- bare Co(0001) vs. a-SiO$_2$ (4.1 OH/nm²), initial uptake of (ethylcyclopentadienyl)(pyrrolyl)ruthenium with no inhibitor, precursor at 10 Pa: transition-state theory on r2SCAN+rVV10 (no better than guessing on published processes) (remark: this method missed its lab check on sticking probabilities; first steps on ideal surfaces, not a film's selectivity; one patch of a glass that a learned potential made; the limits are for a further step that takes 1 s or no time; the slab has a lower form; this approach missed its lab check on selectivity; uptake on Co(0001) may be too high; uptake on SiO2 is rough) lower bound on log10(r$_{uptake}$ on Co(0001) / r$_{uptake}$ on SiO$_2$) at 150 °C 0.0, upper limit of the log10 uptake-rate ratio Co(0001)/SiO$_2$ at 150 °C 7.1